First-principles data

formula, symmetry, method, remark, result
ScAg2In4, P4/mmm, r²SCAN, -, free-carrier plasma frequency 5.12 eV; rms Fermi velocity ⟨v_F²⟩^(1/2) 8.10 ×10⁵ m/s; λ × ρ0 16.4 ×10⁻¹⁶ Ω m²; minimum plasma frequency 4.63 eV; maximum plasma energy ħω_p 5.34 eV; ρ0λ along the best axis 15.5 ×10⁻¹⁶ Ω m²
tetragonal Cs2HgSiTe4, I-42m, r2SCAN+rVV10, -, number of 5p electrons per cesium atom in filled states 6.0; barycentre of the filled part of the Cs 5p band referenced to the valence band edge Ev -8.40 eV; number of 5d electrons per mercury atom in filled states 10; barycentre of the filled part of the Hg 5d band referenced to the valence band edge Ev -6.40 eV; number of 3p electrons per silicon atom in filled states 2.5; number of 5s electrons per tellurium atom in filled states 1.8
tetragonal Ru3Sc2Ti, P4/mmm, r²SCAN, -, number of 3d electrons per scandium atom in filled states 1.8; normalized first moment of the occupied Sc 3d projected density of states about EF -1.84 eV; number of 3d electrons per titanium atom in filled states 2.7; normalized first moment of the occupied Ti 3d projected density of states about EF -2.11 eV; number of 4d electrons per ruthenium atom in filled states 7.5; normalized first moment of the occupied Ru 4d projected density of states about EF -1.93 eV
orthorhombic Ag2InZr2, Cmmm, r²SCAN, "metallic, and in good metals electrons carry most of the heat", Pugh's ductility index (B/G) 2.89; longitudinal sound velocity 4.28 km/s; transverse sound velocity 2.08 km/s; average speed of sound 2.34 km/s; TD 257 K; minimum lattice thermal conductivity 0.64 W/m-K